With GW (G0W0@r2SCAN), we obtain for ordered In0.875Ga0.125Se0.5S0.5 [P3m1, trigonal] a computed minimum direct band gap of 1.566 eV.
With HSE06+D3(BJ), we obtain for CuAsSeTe [R-3m] a computed minimum direct band gap of 0.894 eV.